Relaxed structures from a DFT study of the reaction (CH3)2NNH2* → N(CH3)2* + NH2* on Ir(111) precovered with 7.8 Cl per nm²

They can include metastable forms and reference structures, such as a clean host or a free molecule. Learned potentials proposed many of the starting structures, and made any amorphous part.

A slab (Cl8Ir96), relaxed in rev-vdW-DF2 with the first 64 atoms held:
104
Lattice="10.9144 0 0 -5.4572 9.4522 0 0 0 30" pbc="T T F"
Ir 1.364 0.788 6
Ir 4.093 0.788 6
Ir 6.822 0.788 6
Ir 9.55 0.788 6
Ir 0 3.151 6
Ir 2.729 3.151 6
Ir 5.457 3.151 6
Ir 8.186 3.151 6
Ir -1.364 5.514 6
Ir 1.364 5.514 6
Ir 4.093 5.514 6
Ir 6.822 5.514 6
Ir -2.729 7.877 6
Ir 0 7.877 6
Ir 2.729 7.877 6
Ir 5.457 7.877 6
Ir 0 0 8.228
Ir 2.729 0 8.228
Ir 5.457 0 8.228
Ir 8.186 0 8.228
Ir -1.364 2.363 8.228
Ir 1.364 2.363 8.228
Ir 4.093 2.363 8.228
Ir 6.822 2.363 8.228
Ir -2.729 4.726 8.228
Ir 0 4.726 8.228
Ir 2.729 4.726 8.228
Ir 5.457 4.726 8.228
Ir -4.093 7.089 8.228
Ir -1.364 7.089 8.228
Ir 1.364 7.089 8.228
Ir 4.093 7.089 8.228
Ir 0 1.575 10.456
Ir 2.729 1.575 10.456
Ir 5.457 1.575 10.456
Ir 8.186 1.575 10.456
Ir -1.364 3.938 10.456
Ir 1.364 3.938 10.456
Ir 4.093 3.938 10.456
Ir 6.822 3.938 10.456
Ir -2.729 6.301 10.456
Ir 0 6.301 10.456
Ir 2.729 6.301 10.456
Ir 5.457 6.301 10.456
Ir -4.093 8.665 10.456
Ir -1.364 8.665 10.456
Ir 1.364 8.665 10.456
Ir 4.093 8.665 10.456
Ir 1.364 0.788 12.684
Ir 4.093 0.788 12.684
Ir 6.822 0.788 12.684
Ir 9.55 0.788 12.684
Ir 0 3.151 12.684
Ir 2.729 3.151 12.684
Ir 5.457 3.151 12.684
Ir 8.186 3.151 12.684
Ir -1.364 5.514 12.684
Ir 1.364 5.514 12.684
Ir 4.093 5.514 12.684
Ir 6.822 5.514 12.684
Ir -2.729 7.877 12.684
Ir 0 7.877 12.684
Ir 2.729 7.877 12.684
Ir 5.457 7.877 12.684
Ir 10.905 0.014 14.892
Ir -1.365 2.363 14.948
Ir 1.368 2.358 14.86
Ir 4.096 2.357 14.931
Ir 6.837 2.36 14.939
Ir -2.713 4.717 14.88
Ir 0.008 4.731 14.875
Ir 2.725 4.728 14.876
Ir 5.46 4.714 14.882
Ir -4.081 7.094 14.871
Ir -1.363 7.095 14.944
Ir 4.094 7.09 14.913
Ir -2.724 9.446 14.944
Ir 1.371 7.09 14.963
Ir 0.01 9.429 14.956
Ir 2.726 9.451 14.971
Ir 1.38 3.928 17.007
Ir -2.729 6.311 17.044
Ir 5.463 6.288 17.005
Ir 0.021 1.599 17.068
Ir 2.747 1.583 17.089
Ir 5.455 1.586 17.079
Ir -1.329 3.94 17.083
Ir 4.097 3.912 17.105
Ir 6.823 3.903 17.081
Ir 0.013 6.279 17.102
Ir 2.743 6.265 17.095
Ir -4.102 8.664 17.081
Ir 4.115 8.669 17.094
Ir 8.189 1.59 17.161
Ir 1.383 8.644 17.173
Ir -1.375 8.665 17.166
Cl 6.905 5.437 18.993
Cl 1.412 2.074 19.085
Cl -0.575 5.096 19.139
Cl 3.43 5.086 19.147
Cl 5.407 8.496 19.132
Cl 1.582 8.311 19.44
Cl 8.288 1.884 19.451
Cl -1.668 8.669 19.453
